Compound & System & Theory & Remark & Arrhenius parameter E$_a$ for the rate constant from the adsorbed state at 250 °C [eV] & log10 of the rate constant from the adsorbed state in s⁻¹ at 250 °C & log10 of the reaction probability at 250 °C \\
\hline
amorphous SiO$_2$ with 4.1×10¹⁴ OH/cm² & reaction O-H* + Hf(MeCp)2Me2 → O-Hf(MeCp)2Me* + CH4 (Hf(MeCp)2Me2 = dimethylbis(methylcyclopentadienyl)hafnium) at a full inhibitor layer of (dimethylamino)trimethylsilane (bound by SiMe3(NMe2) + H* → SiC3H9* + C2H7N; 2.8 per nm²), 1.45 nm² surface unit cell, gas-phase pressure of 10 Pa & transition-state theory on rev-vdW-DF2//r2SCAN+rVV10 & not checked against measurements; from a constrained structure, not a true saddle; one patch of a glass that a learned potential made; the slab has a lower form; with estimated vibrations & 2.43 & -11.2 & -24.9 \\